Calculated properties

W(110) (clean surface), inhibitor layer of imidazole (bound by imidazole → C3H3N2* + ½ H2), 1.48 nm² surface unit cell, packing density 0.7 molecules/nm² by r2SCAN+rVV10 => fractional coverage based on van der Waals radii 0.13, diameter of the largest pinhole in the layer 10.0 Å, mean molecular height above the surface, measured to the topmost atom 4.9 Å
amorphous SiO2 with 4.1 OH per nm², inhibitor layer of trimethoxy(propyl)silane (bound by Si(nPr)(OMe)3 + H* → SiC5H13O2* + CH4O), 1.45 nm² cell, 0.7 molecules per nm² by r2SCAN+rVV10 (remark: one patch of a glass that a learned potential made; the slab has a lower form; this layer may not form) => fractional coverage based on van der Waals radii 0.32, diameter of the largest pinhole in the layer 8.5 Å, mean molecular height above the surface, measured to the topmost atom 4.5 Å